rhombohedral Ba4La3YTe8 in R-3m, neutral V_Te defect (next to 3 Ba and 3 La), 32-atom host supercell / DFT-HSE06 / density of states within about 0.4 eV of the Fermi level 0.452 states/eV per atom
InGa2Al3N6 in P31m / DFT-HSE06 / calculated widest gap near the Fermi level 3.463 eV / calculated gap between filled and empty levels 3.463 eV
tetragonal TiCu2Sb in P4/mmm, neutral Ti_Sb defect, 32-atom host supercell / SG4 / density of states within about 0.4 eV of the Fermi level 0.662 states/eV per atom
monoclinic TaSn3S4Se4 in Pm, Cl_Se defect (site 1 of 3), substituted fraction x = 1/8 / r2SCAN+D3(BJ) / density of states within about 0.4 eV of the Fermi level 0.258 states/eV per atom